Computed values

| crystal | symmetry | system | theory | volume [Å³ per atom] |
|---|---|---|---|---|
| YbNi2Ge2 | I4/mmm | uniaxially strained by +3% along [001] | r²SCAN+rVV10 | 16 |
| Hf3SSeTe4 | P3m1 | biaxially strained by +0.8% in the (0001) plane | r²SCAN+D3(BJ) | 29 |